Computed values

With r2SCAN+rVV10, we obtain for Ag3 Cl6 Cs1 in P1, #1 a number of 5p electrons per cesium atom in filled states of 6.0, an occupied Cs 5p band centre relative to E_F of -6.70 eV, a number of 4d electrons per silver atom in filled states of 9.7, an occupied Ag 4d band centre relative to E_F of -2.90 eV, a number of 3p electrons per chlorine atom in filled states of 5.5 and an occupied Cl 3p band centre relative to E_F of -2.52 eV.
Calculations on Ga1 Pt2 Y1 in P6₃/mmc, #194 with DFT-r2SCAN yield a number of 4d electrons per yttrium atom in filled states of 2.0, an occupied Y 4d band centre relative to E_F of -2.95 eV, a number of 5d electrons per platinum atom in filled states of 9.0, an occupied Pt 5d band centre relative to E_F of -3.45 eV, a number of 4s electrons per gallium atom in filled states of 1.2 and an occupied Ga 4s band centre relative to E_F of -7.11 eV.
Calculations on Li4RhHfO6 in C2 with DFT-r2SCAN yield a number of 4d electrons per rhodium atom in filled states of 7.0, an occupied Rh 4d band center relative to the valence band maximum of -3.41 eV, a number of 5d electrons per hafnium atom in filled states of 1.8, an occupied Hf 5d band center relative to the valence band maximum of -4.21 eV, a number of 2p electrons per oxygen atom in filled states of 5.0 and an occupied O 2p band center relative to the valence band maximum of -3.19 eV.
Calculations on S3 Sb1 Sc6 Se2 in C2/m, #12 with DFT-r2SCAN yield a number of 4p electrons per selenium atom in filled states of 4.8, an occupied Se 4p band centre relative to E_F of -4.69 eV, a number of 3p electrons per sulfur atom in filled states of 4.7 and an occupied S 3p band centre relative to E_F of -5.74 eV.
Calculations on C₈H₇BrO₃ in P2₁/c, #14 with r2SCAN+rVV10 yield a number of 4p electrons per bromine atom in filled states of 5.0 and an occupied Br 4p band center relative to the valence band maximum of -2.49 eV.
Calculations on Tl5YTe4 in C2/m with r2SCAN+rVV10 yield a number of 6s electrons per thallium atom in filled states of 1.8, an occupied Tl 6s band center relative to the valence band maximum of -5.34 eV, a number of 6p electrons per thallium atom in filled states of 1.2, a number of 4d electrons per yttrium atom in filled states of 1.8, a number of 5s electrons per tellurium atom in filled states of 1.7 and an occupied Te 5s band center relative to the valence band maximum of -10.73 eV.
With DFT-r2SCAN, we obtain for Co3Ni2Ir4 in C2/m a number of 3d electrons per cobalt atom in filled states of 7.6, an occupied Co 3d band centre relative to E_F of -2.88 eV, a number of 3d electrons per nickel atom in filled states of 8.7, an occupied Ni 3d band centre relative to E_F of -2.28 eV, a number of 5d electrons per iridium atom in filled states of 8.0 and an occupied Ir 5d band centre relative to E_F of -3.84 eV.
Calculations on AgTeOF3 in P42/n with DFT-r2SCAN yield a number of 2p electrons per oxygen atom in filled states of 4.9, an occupied O 2p band center relative to the valence band maximum of -3.65 eV, a number of 2p electrons per fluorine atom in filled states of 5.6 and an occupied F 2p band center relative to the valence band maximum of -4.38 eV.
Calculations on B10 Mg4 Mn1 in P6/mmm, #191 with DFT-r2SCAN yield a number of 3d electrons per manganese atom in filled states of 5.5, an occupied Mn 3d band centre relative to E_F of -3.11 eV, a number of 2p electrons per boron atom in filled states of 2.8 and an occupied B 2p band centre relative to E_F of -4.24 eV.
With DFT-r2SCAN, we obtain for C2 Ga1 Ti4 Zn1 in P6̄m2, #187 a number of 4p electrons per gallium atom in filled states of 2.3, an occupied Ga 4p band centre relative to E_F of -2.46 eV, a number of 2p electrons per carbon atom in filled states of 3.4 and an occupied C 2p band centre relative to E_F of -3.40 eV.
Calculations on Ag1 C1 La4 in C2/c, #15 with DFT-r2SCAN yield a number of 2p electrons per carbon atom in filled states of 3.0 and an occupied C 2p band centre relative to E_F of -2.07 eV.
With r2SCAN+rVV10, we obtain for C₁₂H₉ClN₄O₃ in Cc, #9 a number of 2p electrons per carbon atom in filled states of 2.7, an occupied C 2p band center relative to the valence band maximum of -5.37 eV, a number of 1s electrons per hydrogen atom in filled states of 0.6, an occupied H 1s band center relative to the valence band maximum of -6.58 eV, a number of 2p electrons per oxygen atom in filled states of 4.5 and an occupied O 2p band center relative to the valence band maximum of -3.65 eV.